Formula, Space group, System, Method, Result
BaTiTe3, #194, -, r2SCAN meta-GGA, a-axis length 7.688 angstrom; c 6.369 angstrom; density 5.786 g/cm³; average nearest-neighbor distance 2.990 angstrom; d_min(Te–first shell) 2.777 angstrom; longest Te bond length in the first coordination shell 2.777 angstrom
CdZnAsI, #160, biaxially strained by -2% in the (0001) plane, GGA-PBEsol, a-axis length 4.341 angstrom; c 21.69 angstrom; density 5.342 g/cm³; average nearest-neighbor distance 2.505 angstrom; d_min(I–first shell) 2.834 angstrom; longest I bond length in the first coordination shell 2.834 angstrom